Simulation summary

crystal, symmetry, case, method, remark, surface energy [J m⁻²]
niobium selenide Nb2Se, C2/m, "(100) face, 20.8 Å thick", r2SCAN+SOC, doubtful: it includes the strain energy of another functional's geometry, 0.97
cesium barium cadmium oxide Cs2BaCd2O4, C2/m, "(010) face, 7.9 Å thick", LDA, -, 0.70
Ta-V-Fe compound Ta2VFe, Fm-3m, "(110) face, 6.5 Å thick", MACE-MPA-0 (machine-learned potential), -, 2.34
palladium zinc silicide Pd6ZnSi, I4/mmm, "(100) face, 8.1 Å thick", PET-OMat-S (machine-learned potential), -, 1.22
Ca4AuSnN2, Amm2, "(110) surface, 4.3 Å film", LDA, -, 1.19
NaCl-type NpTe, -, "(110) face, 12.9 Å thick", r²SCAN, doubtful: it includes the strain energy of another functional's geometry, 0.32
chromium nitride CrN, P63/mmc, "(11-20) face, 4.0 Å thick", LDA, doubtful: it includes the strain energy of another functional's geometry, 3.31
WMo, Fd-3m, "(111) surface, 14.5 Å film", TM, doubtful: it includes the strain energy of another functional's geometry, 4.05
strontium platinum nickel oxide Sr2PtNiO6, R-3, "(11-20) face, 5.6 Å thick", r²SCAN, -, 1.03
ordered SrSe0.8Te0.2, I4/m, "(001) face, 9.4 Å thick", r²SCAN, -, 0.38
Ba-Cu-Sn compound BaCuSn, C2/m, "(010) face, 8.7 Å thick", PET-MAD-S 1.6 (machine-learned potential), -, 0.93
ilmenite-type CaSnO3, -, "(10-11) face, 13.6 Å thick", TM, doubtful: it includes the strain energy of another functional's geometry, 1.50
hafnium zirconium tungsten carbide HfZrW2C4, C2/m, "(010) face, 7.9 Å thick", HSE, doubtful: it includes the strain energy of another functional's geometry, 3.15
Ta-Ni-Al compound TaNi2Al5, I4/mmm, "(100) face, 7.9 Å thick", PET-OMat-S (machine-learned potential), -, 1.73
Ga2BP3, Cm, "(010) face, 16.3 Å thick", r2SCAN+SOC, doubtful: it includes the strain energy of another functional's geometry, 0.91
zirconium tin sulfide ZrSnS4, Imma, "(110) face, 7.7 Å thick", GGA-PBEsol, -, 0.42
scandium bismuth selenide ScBiSe3, P21/m, "(010) face, 5.9 Å thick", GGA-PBEsol, -, 0.66
indium aluminum arsenide InAl2As3, Pmn21, "(100) face, 6.2 Å thick", HSE, -, 0.74
barium selenide BaSe3, Cmcm, "(001) face, 8.8 Å thick", PET-OMAD-S (machine-learned potential), -, 0.22
Ti-Ir compound TiIr3, P63/mmc, "(10-10) face, 9.5 Å thick", HSE, doubtful: it includes the strain energy of another functional's geometry, 2.92
Ta-Zn compound TaZn8, I4/mmm, "(100) face, 4.1 Å thick", r2SCAN+SOC, doubtful: it includes the strain energy of another functional's geometry, 1.20
niobium copper telluride NbCuTe2, P21/m, "(001) face, 13.8 Å thick", r²SCAN, -, 0.54
titanium tungsten molybdenum carbide Ti2WMoC4, R3m, "(11-20) face, 7.6 Å thick", LDA, doubtful: it includes the strain energy of another functional's geometry, 3.51
GaAl4P4As, Cm, "(010) surface, 3.9 Å film", PBEsol+D3, doubtful: it includes the strain energy of another functional's geometry, 0.90
W-Pt compound WPt8, I4/mmm, "(001) face, 7.8 Å thick", WC, doubtful: it includes the strain energy of another functional's geometry, 2.70
magnesium yttrium fluoride MgY2F8, C2/m, "(001) face, 4.3 Å thick", WC, doubtful: it includes the strain energy of another functional's geometry, 0.36
scandium niobium germanide ScNbGe, P4/nmm, "(001) face, 7.4 Å thick", PET-OMAD-S (machine-learned potential), -, 0.99
silver telluride Ag3Te2, P-421m, "(001) face, 20.5 Å thick", r²SCAN, -, 0.26
HfPdSi, P-62m, "(10-10) surface, 7.6 Å film", GGA-PBEsol, -, 2.18
yttrium nickel phosphide YNi4P2, P42/mnm, "(001) face, 3.6 Å thick", r²SCAN, -, 1.80
Ru-Pt compound Ru4Pt3, I4/mmm, "(110) face, 9.5 Å thick", PET-MAD-S 1.6 (machine-learned potential), -, 2.74
yttrium zirconium arsenide YZrAs, I4/mmm, "(100) face, 8.1 Å thick", HSE, doubtful: it includes the strain energy of another functional's geometry, 1.46